First-principles data

BiSbTe<sub>3</sub> [P2/m] by r2SCAN+rVV10 -> elastic stiffness constant C<sub>11</sub> 72.5 GPa, elastic stiffness constant C<sub>12</sub> 19.3 GPa, elastic stiffness constant C<sub>13</sub> 17.8 GPa, elastic stiffness constant C<sub>22</sub> 73.0 GPa, elastic stiffness constant C<sub>23</sub> 18.4 GPa, elastic stiffness constant C<sub>33</sub> 31.9 GPa